Task: estimate the r2SCAN ΔSCF result for a vacancy of N in β-Si3N4 (P63/m) (charge -3, on the N site with 3 Si at 1.73 to 1.74 Å, atom: N with 3 Si at 1.67 to 1.87 Å, 3.0 Å from the defect) (remark: such values missed their lab check).
Answer: core-level N 1s binding-energy shift (relative to the same site in the perfect crystal) -2.53 eV, core-level N 1s binding-energy shift (relative to the mean over N's sites in the perfect crystal) -2.42 eV, initial-state part of the N 1s shift (relative to the same site in the perfect crystal) -2.30 eV and final-state (screening) part of the N 1s shift (relative to the same site in the perfect crystal) -0.23 eV